Calculated properties

formula  method  remark  σ of the lowest single-hop E_m over sites (H transfer from metal to metal, charge -1) [eV]
amorphous indium gallium zinc oxide (In:Ga:Zn = 1:4:1 in atomic ratio) with interstitial hydrogen  DFT-HSE06  a learned potential made the glass; not checked against measurements; in r2SCAN it would probably ionise first at some sites  0.39